DFT results

| compound | system | theory | remark | result |
|---|---|---|---|---|
| Ge(110) with a monolayer of H (one on each outermost Ge atom) | etch step (*Ge)(*GeH)2GeF + HF(g) + H2O(g) → (*Ge)(*GeH)GeF2 + *GeH2 + H2O(g) (HF breaking the Ge-Ge chain bond, with H2O as the proton's relay), 1.36 nm² slab model | transition-state theory on HSE06-D3(BJ)//r2SCAN+rVV10 with a ωB97M-V cluster correction | r2SCAN+rVV10 missed its lab check on barriers | log10 of the rate constant of crossing the barrier in s⁻¹ (from the adsorbed state, 25 °C) -30.8; log10 of the rate constant of crossing the barrier in s⁻¹ (from the adsorbed state, 250 °C) -12.6; log10 of the rate constant of crossing the barrier in s⁻¹ (from the adsorbed state, 600 °C) -2.8 |
| amorphous InGaZnO₄ (a-InGaZnO₄) | O atom (bonded to 2 In and 2 Ga at 1.87 to 2.45 Å), defect-free, melt-quenched sample 4 | LAK on r2SCAN geometries | such values missed their lab check; a learned potential made the glass; the sign means little, as η is near 1 | quadrupole coupling C_Q of ¹⁷O 2.19 MHz |